{"formula": "Ba2ZrS4", "sg": "I4/mmm", "case": "start: r²SCAN", "xc": "GW (G₀W₀@r²SCAN)", "calculated Eg [eV]": 1.79}